tetragonal Au₄HfMn (#123), (110) facet, 9.8 Å film / GGA-PBEsol / magnetic moment per atom 0.64 Bohr magnetons per atom
orthorhombic ordered PtGe₀.₅Sn₀.₅ (#59), (100) facet, 6.0 Å film / r²SCAN+SOC (remark: doubtful: it includes the strain energy of another functional's geometry) / specific surface energy 1.11 J m⁻²
monoclinic Ge₅Nb₄Pt₅ (#5), neutral vacancy on the Pt sublattice (7-fold site), 28-atom cell, from the pure elements / PET-OMAD-S (machine-learned potential) / E_f 2.29 eV
A15 Nb₃Sn, Bi at the Nb position, 1 in 24 / GGA-PBEsol / electronic DOS in a window of about ±0.4 eV centered on the Fermi energy 0.912 states/eV per atom
tetragonal Al₂CuO₄ (#141), Mg at the Cu position, 1 in 4 / r2SCAN meta-GGA (remark: doubtful: the cells may differ in a second way, such as a distortion that only some of them made, so their differences needn't come from the stated change) / energy of substitution -5.60 eV
MoW2FeS4 (P-1) / r2SCAN meta-GGA / cell volume per atom 17.0 Å^3/atom
cubic NbRh₃ (#221), Pt at the Rh position, 3.7% Pt / GGA-PBEsol / electronic DOS in a window of about ±0.4 eV centered on the Fermi energy 0.591 states/eV per atom
trigonal Bi₂MgZr₆ (#157), neutral Mg-on-Zr antisite (12-fold site), 27-atom cell, from the pure elements / r2SCAN meta-GGA / E_f 0.36 eV
InAlN2 (Pna21), (010) surface, 6.6 Å film / HSEsol / electron affinity (EA) 3.83 eV
Cs2SnCl4I2 (I4/mmm) / HSE06 hybrid DFT / formation energy per atom -1.43 eV/atom
hexagonal CaGa₂LaPd₄ (#187), (112̄0) facet, 4.4 Å film / r2SCAN meta-GGA / work function Φ 3.34 eV
tetragonal MoRh₄ (#87), (110) facet, 12.8 Å film / SevenNet-l3i5 (machine-learned potential) / specific surface energy 1.80 J m⁻²